Calculated properties

Mo(CH3C(CH2)(CH3)N)((CH3)3CN)Cl2 adsorbed on Mo(110) precovered with 6.8 N per nm², simulation cell of 1.75 nm² in the surface plane by rev-vdW-DF2 (remark: the surface itself rearranges; the layer rearranges into a higher form than its reference, and a lower one may exist) → net Bader charge on the adsorbate -2.01 e, work function change on adsorption -0.89 eV, highest harmonic wavenumber of the adsorbate 3033 cm-1
InMe3 adsorbed on dried amorphous SiO2, with strained, exposed Si and 1.4 free OH per nm², molecular adsorbate, areal density 0.69 nm⁻² by ωB97M-V//r2SCAN+rVV10 (remark: the same calculation in r2SCAN+rVV10 missed its lab check; one small patch, and a learned potential made the glass; the surface is metastable, as it has a lower form; at best metastable, as a reacted form is lower in r2SCAN+rVV10) → adsorption energy (negative if bound) -0.84 eV
vacant O site in amorphous In–Ga–Zn oxide (In:Ga:Zn = 1:4:1), average of all samples by DD-PBE0 (remark: a learned potential made the glass; not checked against measurements) → long-range migration barrier from the deepest site (charge +2) 1.61 eV
gas-phase reaction Mg(OMe)2 + H2O → Mg(OH)(OMe) + MeOH by ωB97M-V//PBE0-D3(BJ) (remark: not checked against measurements) → reaction enthalpy at 298 K -0.9 kJ/mol, Gibbs energy of reaction at 298 K and 1 bar -12 kJ/mol, Gibbs energy of reaction at 500 K and 1 bar -21 kJ/mol, Gibbs energy of reaction at 700 K and 1 bar -31 kJ/mol
an isolated pair of neutral Be and In atoms, lowest electronic state found, relative to the separate atoms by scalar-relativistic ωB97M-V (remark: not checked against measurements) → interaction energy (0.125 Å apart) 8974.6 eV, interaction energy (0.15 Å apart) 6532.3 eV, interaction energy (0.2 Å apart) 3880.3 eV, interaction energy (0.25 Å apart) 2475.7 eV, interaction energy (0.3 Å apart) 1635.2 eV, interaction energy (0.35 Å apart) 1118.9 eV
NiSi (Pnma), Zr-for-Si substitution by PBEsol + defect scattering theory (remark: not checked against measurements) → residual resistivity in the dilute limit (averaged over directions) 22.2 μΩ cm per at.%
Pt2PbO4 (P-1), r2SCAN-optimized geometry with lattice parameters a < b < c by PBEsol + Boltzmann transport with a constant mean free path (remark: the same calculation in r2SCAN missed its lab check; so anisotropic that a polycrystal's value can lie far from the mean) → ordinary weak-field Hall coefficient at 295 K (negative if electron-like) (averaged over directions) 2.30 ×10⁻¹⁰ m³/C
detachment of CH2CHCH2 from surface-bound Al(CH2CHCH2), with both CH2CHCH2 and Al staying adsorbed, on Al/Rh-terminated RhAl(110) by r2SCAN+rVV10//rev-vdW-DF2 (remark: the same calculation in rev-vdW-DF2 missed its lab check) → activation barrier from the adsorbed reactant 0.66 eV
disordered RuO2 layer on Ru(0001), with 3.8 OH per nm² (a model of ruthenium's native oxide), full inhibitor layer of aniline (bound by aniline + OH* → C6H6N* + H2O), 1.57 nm² cell, 3.8 molecules per nm² by r2SCAN+rVV10 (remark: this method missed its lab check on layers' densities and losses; one patch of a glass that a learned potential made; sensitive to the site; the layer with a gap isn't in its best packing) → reaction energy of putting back the most weakly held molecule -0.62 eV
the gas-phase reaction SiH3(vinyl) → SiH2 + C2H4 by r2SCAN-D4//PBE0-D3(BJ) (remark: not checked against measurements) → reaction enthalpy at 298 K 247.2 kJ/mol
a-Al2O3 slab with 7.2 surface OH per nm², reaction C4H12NOSi* + H2 → C4H13NOSi + H* at a full inhibitor layer of bis(dimethylamino)dimethylsilane (bound by SiMe2(NMe2)2 + H* → SiC4H12N* + C2H7N; 1.8 per nm²), lateral cell area: 1.11 nm² by r2SCAN+rVV10 (remark: an unconfirmed saddle; one patch of a glass that a learned potential made; the slab has a lower form) → H-O distance at the transition state (a bond that the reaction forms) 0.99 Å, H-Al distance at the transition state (a bond that the reaction forms) 1.73 Å, H-H distance at the transition state (a bond that the reaction breaks) 1.61 Å, O-Al distance at the transition state (a bond that the reaction breaks) 2.08 Å, lower bound on the transition state's imaginary frequency 76 cm-1
gaseous SiH3I, name: iodosilane by ωB97M-V//ωB97X-D3(BJ) → vertical ionization energy 9.71 eV, adiabatic ionization energy 9.43 eV
amorphous HfO2 between TiN(001) electrodes with 5.2 more O per nm², Al on N's site (0.7 Å outside the electrode's outer plane; nearest its centre are Al at 0.0 Å, O at 1.7 Å and O at 1.8 Å) in a stack by PBEsol on r2SCAN geometries (remark: atoms' shifts narrowly missed their lab check; one small model of the interface; the stack has a lower, rebuilt form; includes a wider rearrangement of the stack; atoms move off their sites) → initial-state Ti 2p binding-energy shift caused by the defect (one atom 2.9 Å from the defect's centre) -0.30 eV, initial-state Hf 4f binding-energy shift caused by the defect (one atom 3.1 Å from the defect's centre) -0.11 eV, initial-state N 1s binding-energy shift caused by the defect (one atom 3.1 Å from the defect's centre, the lower in value of 2 sorts there) -0.23 eV, initial-state N 1s binding-energy shift caused by the defect (one atom 3.1 Å from the defect's centre, the higher in value of 2 sorts there) 0.11 eV, initial-state Ti 2p binding-energy shift caused by the defect (one atom 3.2 Å from the defect's centre, the lower in value of 2 sorts there) -0.27 eV, initial-state Ti 2p binding-energy shift caused by the defect (one atom 3.2 Å from the defect's centre, the higher in value of 2 sorts there) 0.31 eV
Os lattice-matched in-plane to an Nb(110) substrate by RPBE (remark: the same calculation in r2SCAN+rVV10 missed its lab check on wetting; a stack has a lower form in a 2×2 cell) → energy per atom to add monolayer 1 from the unstrained bulk metal (negative if it wets) 0.35 eV, energy per atom to add monolayer 2 from the unstrained bulk metal 0.85 eV, energy per atom to add monolayer 3 from the unstrained bulk metal 0.53 eV, change in surface energy from the first monolayer, against the bulk metal 0.71 J/m², binding energy per atom of the first monolayer against free atoms (positive if bound) 7.25 eV, energy per atom to bury the first monolayer under the substrate's top layer -0.26 eV
NbCl5/Rh(111), clean surface, molecular adsorbate, areal density 1.01 nm⁻² by vdW-DF2 (remark: at best metastable, as a reacted form is lower in r2SCAN+rVV10) → shortest bond from adsorbate Nb to surface Rh 2.50 Å
the reaction Al(CH3)3I* → Al(CH3)3* + I* on Al-terminated Al3Ta(110) by RPBE//rev-vdW-DF2 (remark: only an estimate, as no saddle converged) → activation barrier from the adsorbed reactant 0.16 eV
InAs (F-43m) with S replacing 3.7% of the As atoms (6.6×10²⁰ cm⁻³), neutral dopants in a periodic supercell, lattice constants fixed at the undoped r2SCAN+rVV10 values, without SOC by HSE06 on r2SCAN geometries (remark: not checked against measurements; the Fermi level is uncertain; the sampled k-points may miss some valleys) → Fermi level above the conduction band edge 1.442 eV
gaseous SnMe3(OSiMe3)⁻, doublet, anion of: trimethyl(trimethylsiloxo)tin by ωB97X-D3(BJ) (remark: the ion is at best metastable) → highest Hirshfeld spin population on one methyl ligand 0.22, Hirshfeld spin population on the trimethylsiloxo ligand 0.20
cubic TiSrO3 (Pm-3m), Mg-for-Ti substitution by r²SCAN → Bader charge of the Mg atom (defect charge 0) 1.75 e, Bader charge of the Mg atom (defect charge -2) 1.75 e
substrate-free SnO2 film (tetragonal rutile, P42/mnm) with (100) orientation and 6 layers of cations, 2×1 slab, coverage of 2 NH3 per 30 Å² on each face by LDA on r2SCAN+rVV10 geometries (remark: not checked against measurements) → surface energy (mean of both faces, relative to the crystal and free NH3 at 0 K) -0.34 J/m², energy relative to the bulk rutile (P42/mnm) phase and free NH3 at 0 K -108.4 meV per cation, energy change from the bare film (per NH3 taken up, negative if favorable) -1.783 eV
[Fe(C6H4O2)(H2O)4]⁺(aq) + C6H4O2²⁻(aq) ⇌ [Fe(C6H4O2)2(H2O)2]⁻(aq) + 2 H2O, ligand, in any protonation state: catecholate by LC-ωPBE-D3(BJ)/SMD//B3LYP-D4 with no outer waters (remark: the same calculation in ωB97M-V/SMD missed its lab check; the method's mean absolute error on like measurements is 8.8 log units; a ligand is largely a radical, so the oxidation state is only formal) → log10 of the binding constant at 25 °C 26.8
reaction Co(CO)2* → Co(CO)* + CO* on Co/Si-terminated CoSi(100) precovered with 8.5 SiCl per nm², simulation cell of 1.17 nm² in the surface plane by harmonic transition-state theory on optB88-vdW//rev-vdW-DF2 (remark: the same calculation in rev-vdW-DF2 missed its lab check on clean surfaces' barriers; the layer rearranges into a higher form than its reference, and a lower one may exist; the search may have missed a lower arrangement of the layer; only an estimate, as no saddle converged) → log10 of the forward rate constant in s⁻¹ (200 °C) 11.8, log10 of the forward rate constant in s⁻¹ (300 °C) 12.0, log10 of the forward rate constant in s⁻¹ (400 °C) 12.2, log10 of the backward rate constant in s⁻¹ (300 °C, per site at unit coverages) 3.0
gas-phase dissociative electron attachment e⁻ + CoMe(CO) → CoMe⁻ + CO by ωB97M-V//ωB97X-D3(BJ) (remark: not checked against measurements; a ground state's spin is unsure) → thermochemical threshold energy at 0 K 0.69 eV
amorphous In-Ga-Zn-O (In:Ga:Zn = 1:3:2), O atom (bonded to 1 Ga and 2 Zn; 3.28 Å from the defect) at interstitial H (charge -1; as H on metal; nearest metals Zn at 1.7 Å, Zn at 1.7 Å, Ga at 2.8 Å, Ga at 3.0 Å and Ga at 3.4 Å) by r²SCAN (remark: such values missed their lab check; a learned potential made the glass; usually not the lowest form at this charge) → quadrupole coupling C_Q of ¹⁷O 5.35 MHz, field-gradient asymmetry η 0.79